Crystal	Space group	System	Functional	Remark	Result
cubic yttrium sesquioxide	Ia-3	P-for-O substitution (PO)	r2SCAN with HSE06 band edges	a further charge may be stable; this method missed its lab check	highest thermodynamically stable charge state 5 e; lower limit of the stable charge states -1 e
zinc-blende cadmium monosulfide	F-43m	W-for-Cd substitution (WCd)	HSE06	a charge may not be stable; a further charge may be stable	highest thermodynamically stable charge state 4 e